Calculations on Rb<sub>3</sub>CeY<sub>2</sub>O<sub>6</sub> (space group C2/m) with r²SCAN+U yield a Bader partial charge averaged over Rb sites of 0.80 e, a Bader partial charge averaged over Ce sites of 2.03 e, a Bader partial charge averaged over Y sites of 2.17 e and a Bader partial charge averaged over O sites of -1.46 e.
Calculations on α-Sr<sub>2</sub>GeN<sub>2</sub> with DFT-r2SCAN yield an electric field gradient V<sub>zz</sub> at Ge of 20.2 ×10²¹ V/m², a (V<sub>xx</sub> − V<sub>yy</sub>)/V<sub>zz</sub> at the Ge site of 0.29, an unsigned quadrupole coupling constant (QCC) of Ge of 95.7 MHz and a highest-frequency Ge NQR line of 15.9 MHz.
With DFT-r2SCAN, we obtain for Ni<sub>8</sub>Pt<sub>6</sub>Al (space group P-1) an average Bader volume of Ni of 10.5 Å^3, an average Bader volume of Pt of 17.2 Å^3 and an average Bader volume of Al of 4.8 Å^3.
Calculations on YTiAsO (space group P4/nmm) with DFT-r2SCAN yield a 4p-projected electron count per As site in the occupied bands of 3.9, an As 4p-band center vs. E<sub>F</sub> (occupied states) of -3.27 eV, a 2p-projected electron count per O site in the occupied bands of 4.9 and an O 2p-band center vs. E<sub>F</sub> (occupied states) of -4.63 eV.
Calculations on C<sub>14</sub>H<sub>10</sub>O<sub>4</sub>N<sub>2</sub> (space group P-1) with r²SCAN+rVV10 yield a Bader partial charge averaged over C sites of 0.28 e, a Bader partial charge averaged over H sites of 0.21 e, a Bader partial charge averaged over O sites of -1.24 e and a Bader partial charge averaged over N sites of -0.50 e.
With DFT-HSE06, we obtain for Tl<sub>2</sub>Ni<sub>3</sub>F<sub>8</sub> (space group C2/m) a largest absolute integrated magnetization in any Ni atomic sphere of 1.75 Bohr magnetons.
With DFT-r2SCAN, we obtain for LaRh2Zn2B (space group P4/mmm) a D(E<sub>F</sub>) of 0.25 per eV per atom.
With DFT-r2SCAN, we obtain for Rh<sub>3</sub>Bi<sub>2</sub>As (space group Cmc2<sub>1</sub>) a ρλ along the worst axis of 32.4 ×10⁻¹⁶ Ω m².